Calculated properties

Calculations on the reaction [C4H9S]* + MoO2Cl2 → Cl* + [C4H9S]MoO2Cl at a full inhibitor layer of butanethiol (bound by BuSH + OH* → C4H9S* + H2O; 3.8 per nm²) on HfO2(-111) (monoclinic, hydroxylated, terminal OH 2.3/nm², bridging OH 2.3/nm²) (1.31 nm² supercell, gas pressure 10 Pa) with transition-state theory on r²SCAN+rVV10 (remark: not checked against measurements; in the adsorbed product the ligand only bridges to the surface; with estimated vibrations) yield an Ea for desorption of the gaseous product (Arrhenius, 400 °C) of 1.50 eV, a log10 of the frequency factor for desorption of the gaseous product in s⁻¹ at 400 °C of 18.7 and a decadic logarithm of the rate constant for release of the gaseous product from the surface in s⁻¹ at 400 °C of 7.4.
With transition-state theory on optB88-vdW//r²SCAN+rVV10, we obtain for the reaction [C8H17O3P]H* + MoO2Cl2 → [C8H17O3P]MoO2Cl* + HCl at a full inhibitor layer of octylphosphonic acid (bound by OctPO3H2 + OH* → PC8H18O3* + H2O; 4.1 per nm²) on non-crystalline SiO2 with 4.1 surface OH groups per square nanometer (1.45 nm² supercell, gas pressure 10 Pa) (remark: not checked against measurements; a chelated product may be lower; one patch of a glass that a learned potential made; the separated products may be too high; the slab has a lower form; with estimated vibrations) an Ea for desorption of the gaseous product (Arrhenius, 400 °C) of 0.67 eV and a decadic logarithm of the rate constant for release of the gaseous product from the surface in s⁻¹ at 400 °C of 10.9.
Calculations on the reaction O-H* + CoCp(CO)2 → O-Co(CO)2* + CpH (CoCp(CO)2 = dicarbonyl(cyclopentadienyl)cobalt) on O-covered TiN(111) (1 ML O in the sites the next N layer would occupy), 1/3 of the O carrying H (0.93 nm² supercell, gas pressure 10 Pa) with transition-state theory on rev-vdW-DF2//r²SCAN+rVV10 (remark: not checked against measurements; a structure isn't fully relaxed) yield an Ea for desorption of the gaseous product (Arrhenius, 250 °C) of 0.80 eV and a decadic logarithm of the rate constant for release of the gaseous product from the surface in s⁻¹ at 250 °C of 10.1.
With transition-state theory on r²SCAN+rVV10, we obtain for the reaction C6H9* + H2O → BuCCH + OH* at a full inhibitor layer of 1-hexyne (bound by BuCCH → C6H9* + ½ H2; 6.1 per nm²) on clean Cu(111) (1.48 nm² supercell, gas pressure 10 Pa) (remark: this method missed its lab check on layers' densities and losses; other bonds change too) an Ea for desorption of the gaseous product (Arrhenius, 250 °C) of 1.40 eV, a log10 of the frequency factor for desorption of the gaseous product in s⁻¹ at 250 °C of 19.8 and a decadic logarithm of the rate constant for release of the gaseous product from the surface in s⁻¹ at 250 °C of 6.4.
With transition-state theory on HSE06-D3(BJ)//r²SCAN+rVV10, we obtain for the reaction F* + HfCl4 → Cl* + HfFCl3 at a full inhibitor layer of (dimethylamino)trimethylsilane (bound by SiMe3(NMe2) → SiMe3(NMe2)*; 0.9 per nm²) on amorphous Al2O3 with 7.2 × 10¹⁴ F atoms/cm² (1.11 nm² supercell, gas pressure 10 Pa) (remark: not checked against measurements; one patch of a glass that a learned potential made; the slab has a lower form; with estimated vibrations) an Ea for desorption of the gaseous product (Arrhenius, 250 °C) of 1.34 eV and a decadic logarithm of the rate constant for release of the gaseous product from the surface in s⁻¹ at 250 °C of 4.8.
Calculations on the reaction Ru(cymene)(chd·H)* + H2 → RuH(cymene)* + chd·H2 on β-Si3N4(0001) with 6.0 OH and 6.0 NH per nm², carrying the product of O-H* + Ru(cymene)(chd) → O-Ru(cymene)(chd·H)* (1.50 nm² cell, gas at 10 Pa) with transition-state theory on optB88-vdW//r²SCAN+rVV10 (remark: not checked against measurements; the slab has a lower form) yield an Ea for desorption of the gaseous product (Arrhenius, 250 °C) of 0.47 eV and a decadic logarithm of the rate constant for release of the gaseous product from the surface in s⁻¹ at 250 °C of 12.0.